At the PBEsol on rescaled r²SCAN geometries level, the Rh_Cu–F_Cu defect pair in copper (No. 225) (108-site supercell) (remark: the same calculation in r2SCAN missed its lab check on indium's pairs in Cu and Ag) shows a maximum binding energy among the configurations examined (attraction positive) of 0.013 eV.